Calculated properties

r2SCAN on HSE06 geometries gives Hf_Ga in zinc-blende GaAs (F-43m) (charge 0, spin 1/2, about D2 symmetry, nucleus: As with 4 Ga at 2.44 to 2.46 Å, 6.23 Å from the atom with the most spin, mean of 4 alike) (remark: another electronic state than HSE06's) an eQV_zz/h at the ⁷⁵As nucleus of -5.55 MHz and an integrated spin magnetization in the atom's Voronoi volume of 0.007 electrons.